* H₃CdSI₃ (No. 1): rev-vdW-DF2 V/N 28.7 A^3/atom
* α-KrF2 (I4/mmm), at 1 GPa: rev-vdW-DF2 V/N 17.4 A^3/atom
* Co₆Fe₃Al₂In (No. 71), uniaxial strain ε = -2.25% along [100]: PBEsol V/N 11.6 A^3/atom
* Y₂S₂Se (No. 5): HSE06 V/N 27.2 A^3/atom